Computed values

Task: estimate the r2SCAN+rVV10 result for MoO2Cl2 adsorbed on bare NiAl(110) slab (surface cell area 0.92 nm²) (remark: a structure isn't fully relaxed).
Answer: minimum interatomic distance between Mo of the adsorbed molecule and Ni of the substrate surface 2.22 Å, minimum interatomic distance between O of the adsorbed molecule and Al of the substrate surface 1.85 Å, minimum interatomic distance between Cl of the adsorbed molecule and Al of the substrate surface 2.35 Å, largest Mo-Cl bond stretch on adsorption 14 % and net molecular charge in the adsorbed state (Bader partitioning) -2.13 e

Q: What does scalar-relativistic r2SCAN give for an isolated Ca⁰–Cs⁰ atom pair (lowest electronic state found, head-on collision, vs. center-of-mass energy) (remark: not checked against measurements)?
A: The classical turning point at 1000 eV is 0.611 Å and the classical turning point at 3000 eV is 0.4206 Å.